Calculated properties

trigonal AuAg2Y3Te6 (P31m), temperature: 900, bands: hse06, carriers: holes, doping: 19 by r2SCAN's bands fitted to HSE06's (with spin-orbit coupling) => band gap used in the calculation (HSE06 with spin-orbit coupling) 1.39 eV
hexagonal YbLa4Si3O13 (P63), temperature: 300 by Boltzmann equation in the hybrid HSE06 => average lattice thermal conductivity at 300 K from the Boltzmann transport equation (HSE06) 1.43 W/m-K, LTC in the most thermally resistive direction at 300 K from the phonon Boltzmann equation at the HSE06 level 1.30 W/m-K, anisotropy factor κ_lat(max)/κ_lat(min) at T = 300 K from the BTE with the HSE06 hybrid functional 1.30, mean relative phonon linewidth at 300 K (HSE06) 3.8 %, relative coherence contribution to the lattice thermal conductivity at 300 K (BTE, HSE06) 35.06 %
triclinic Ti2PoO6 (P-1) by HSE06 => V/N 12.3 A^3/atom
tetragonal Y2Gd2O4TeF2 (I4/mmm) by HSE06 => calculated minimum vertical gap between the valence and conduction bands 2.43 eV, density ρ 6.72 g/cm³, E_compound − E_competing phases 18 meV atom⁻¹
Sr8Mn7O22 (Cmce), temperature: 300 by r2SCAN+U => Γ_4ph/Γ_total of heat-carrying phonons at 300 K (r2SCAN+U, BTE) 10.3 %, r2SCAN+U BTE phonon MFP at 50% thermal conductivity accumulation at 300 K 5.9 nm
cubic BiRbCs2Te3 (P213), temperature: 300 by Boltzmann equation in PET-MAD, on a structure that the potential relaxed and DFT didn't => average phonon linewidth-to-frequency ratio at 300 K from the Boltzmann transport equation with a machine-learned interatomic potential 9.59 %
monoclinic TlK2P7 (Cc) by r2SCAN+rVV10 => calculated minimum vertical gap between the valence and conduction bands 1.75 eV
orthorhombic CsB2PO6(010) slab (Pna21) by r²SCAN => specific surface energy 0.30 J m-2
β-ZrI2 by r²SCAN => K_0 17 GPa
orthorhombic CdSr2P2 (Cmc21), carriers: both by HSE06 with spin-orbit coupling where it matters, averaged at 300 K => average effective mass of holes with the HSE06 hybrid functional 0.56 m_0
alpha′-Ga2S3 (Cc) by r²SCAN => shear modulus 27 GPa, Young's modulus E 65 GPa
Ta9W (P4/m) by r²SCAN => net magnetization 0.00 μ_B/atom
monoclinic GaCuSi2N4 (Pc) by r2SCAN+rVV10 => K_0 228 GPa
hexagonal Nb3LaS6 (P6322), temperature: 300 by Boltzmann equation in PET-MAD, on a structure that the potential relaxed and DFT didn't => mean lattice thermal conductivity κ_L at 300 K (BTE, machine learning potential) 6.04 W/m-K, largest principal value of the lattice thermal conductivity tensor at 300 K (machine learning interatomic potential, phonon BTE) 6.94 W/m-K, smallest principal value of the MLIP-based BTE lattice thermal conductivity tensor at 300 K 4.25 W/m-K, κ_L,max/κ_L,min at 300 K (MLIP, BTE) 1.63, direction-averaged LTC in the isotopically pure limit at 300 K (MLP-based phonon BTE) 6.13 W/m-K, average phonon linewidth-to-frequency ratio at 300 K from the Boltzmann transport equation with a machine-learned interatomic potential 0.64 %
tetragonal Ga3CuP2Se2 (P-4m2) by phonons at Γ and the response to a field (r2SCAN) => static dielectric constant used in AMSET 11.6, effective polar-optical-phonon (POP) energy 37 meV
Si3C2S2 (P42/nmc), (001) surface by r2SCAN+D4 => specific surface energy 0.14 J m-2